formula	symmetry	case	method	result
Ba2ScSbO6	Fm-3m, cubic	-	r2SCAN+D3(BJ)	mean electronic relative permittivity 4.196; long-wavelength refractive index (mean over directions) 2.048; birefringence (extraordinary less ordinary index) 0.000
tetra-auricupride (AuCu)	-	+1% uniaxial strain parallel to [100]	hybrid DFT (HSE06)	calculated band gap 0.00 eV
Sr2OS	R-3m, rhombohedral	-	DFT (r2SCAN)	calculated band gap 2.82 eV
Mg3BN3	P4/mmm	+1.6% biaxial strain in the (001) plane	optB88-vdW	energy relative to the unstrained cell 4.150 meV/atom; mean in-plane stress, positive in tension 3.794 GPa